Calculated properties

compound & case & functional & remark & number of free carriers per dopant in the host's bands \\
\hline
3C-SiC crystal (F-43m) with 3.0×10²¹ germanium atoms per cubic centimeter incorporated on 6.25% of its silicon sites & periodically repeated neutral dopants, lattice constants fixed at the undoped r2SCAN values, no SOC & TASK on r2SCAN geometries & not checked against measurements & 0.00 \\